Simulation summary

| Compound | Case | Method | Remark | Result |
|---|---|---|---|---|
| H transfer from adsorbed CH3CH(CH2)NC(CH3)NCH(CH3)CH3 to the Ni/Si-terminated NiSi(010) surface (unit cell with b < a < c) to give CH3CH(CH2)NC(CH2)NCH(CH3)CH3* and H* | - | harmonic transition-state theory on RPBE//rev-vdW-DF2 | may include a sideways shift of the top layer, which this method favours | lg(k_fwd/s⁻¹) at 200 °C 5.1; lg(k_fwd/s⁻¹) at 300 °C 6.4; lg(k_fwd/s⁻¹) at 400 °C 7.4 |
| gas-phase proton-transfer reaction RhH(CO)4 + CH3SH → Rh(CH3S)(CO)4 + H2 | - | CCSD(T)//ωB97X-D3(BJ) | the same calculation in ωB97M-V missed its lab check on transition metals' reaction enthalpies | enthalpy change of the reaction at 298 K 12.5 kJ/mol |
| H/Si(110) at a coverage of one H on every top-layer Si atom | etch step I2(g) → I (on the site's neighbour I) + I (on the site's neighbour Si), with the surface's Si-Si (the named bond) parted (the first reaction of I2 near the Si-Si chain bond of (*Si)(*SiH)SiI2; once the site has reacted with 1 HI), lateral cell size: 1.25 nm² | rev-vdW-DF2//r2SCAN+rVV10 | r2SCAN+rVV10 missed its lab check on barriers; a barrierless path may exist; a lower path may exist; another bond may react more easily | barrier height ΔE‡ above the adsorbed pre-reaction complex 1.17 eV; relative TS energy (separated reactants = 0) 0.48 eV; reverse activation energy 0.60 eV |
| 4H-silicon carbide | complex formed by a vanadium dopant on a Si site and a C-on-Si antisite defect, 4H polytype, charge -1, spin 1, on the quasi-cubic site of Si and the quasi-cubic site of Si, about C1 symmetry, nucleus: V with 4 C at 2.01 to 2.05 Å, part of the defect and with the most spin | DD-PBE0 on HSE06 geometries | not checked against measurements | vanadium-51 quadrupolar coupling CQ -2.46 MHz |
| (111)-oriented CoSi2 with a bare surface ending in the atomic planes Si, Co, Si | surface Co atom (bonded to 7 Si, and to Nb of the adsorbate; 0.6 Å below the adsorbate-free surface's top heavy atom; one of 3 alike) beside reacted NbCl5 (split into Cl3Nb (on Co and Si) and 2 × Cl (on Si)), coverage 0.91 × 10¹⁴ cm⁻² | r2SCAN+rVV10 | other products may be lower | distance from Co to its nearest bonded Si neighbour 2.28 Å; Co-Si bond length (max) 2.36 Å; cobalt–niobium bond distance to the adsorbate 2.66 Å |
| atomic Cl adsorbed on Ni-terminated δ-Ni2Si(100) (axes b < a < c) precovered with 22.9 Ni per nm² | periodic surface cell of 1.05 square nanometres | rev-vdW-DF2 | - | adsorbate net charge from Bader charge analysis -0.47 e; adsorption-induced work function change 0.26 eV; harmonic ν_max of the adsorbate 266 cm-1 |
| the reaction Al(N(CH3)2)2(CH3O)* → Al(N(CH3)2)(CH3O)* + N(CH3)2* on Al-terminated D023-ZrAl3(110) | - | RPBE//rev-vdW-DF2 | this method puts whole depositions too far uphill | reaction energy at infinite separation of the adsorbed species -0.22 eV |
| Mn at the Σ3 (112)[1-10] symmetric tilt grain boundary in fcc Ir | substituting for Ir, 5.52 solute atoms per nm² | PBEsol + Landauer transport | the same calculation in r2SCAN missed its lab check on pure metals' clean boundaries; what a magnetic solute adds depends strongly on the functional; may not be converged | change in specific resistance relative to the clean grain boundary 0.17 fΩ m²; area-specific resistance 0.732 fΩ m²; ⟨R⟩, average electron reflection probability 59.6 %; Landauer conductance per unit area 0.8134 ×10¹⁵ S/m² |